Simulation summary

compound	symmetry	case	functional	remark	result
hexagonal La2O3	-	+1.6% isotropic strain within the (0001) plane	PET-OMAD-S (machine-learned potential)	doubtful: it relaxed to a cell whose proportions differ from the given one's by over 8%	energy relative to the unstrained cell 8.043 meV/atom; mean in-plane stress, positive in tension 4.432 GPa
Y2TaNbO8	P2	at 12 GPa	DFT-PBE	-	theoretical smallest direct gap 3.886 eV
AlFeNAs	P3m1	-	PW91	not the ground state	theoretical band gap 0.00 eV
PbGeSiO6	P2	-	DFT-HSE06	-	theoretical band gap 3.04 eV
epsilon-InSe	P-6m2	-	PBE+D3(BJ)	-	elastic constant C33 33.20 GPa; elastic constant C44 10.31 GPa
ordered Hf0.25Zr0.5Ti0.25O2	P-42m	-	DFT-PBE	-	theoretical band gap 3.36 eV
CuY2NaS4	Cmcm	-	PET-MAD-S 1.6 (machine-learned potential)	-	shear modulus (Hill average) 33.46 GPa; Young's modulus (Hill average) 83.55 GPa
Sn2InCuO6	Pmm2	uniaxially strained by -1.2% along [001]	HSE03	-	largest spin moment on one atom 0.071 μB
VCaS3	P4mm	FM ordering	SCAN	doubtful: it includes the strain energy of another functional's geometry	formation energy -1.34 eV/atom
VInO4	I41/a	uniaxially strained by -1.5% along [110]	DFT-PBEsol	doubtful	hole mass (harmonic mean over directions) 1.924 m_e
YBaSiH	P-6m2	-	PET-OMat-S (machine-learned potential)	-	shear modulus (Hill average) 19.12 GPa; Young's modulus (Hill average) 49.80 GPa; Poisson's ratio (Hill average) 0.302; longitudinal speed of sound in a polycrystal 4.007 km/s; transverse speed of sound in a polycrystal 2.134 km/s; elastic Debye temperature 242.0 K
Bi2InTlF8	Cm	uniaxially strained by +1% along [100]	DFT-PBE	-	energy relative to the unstrained cell 0.119 meV/atom; uniaxial stress, positive in tension 0.334 GPa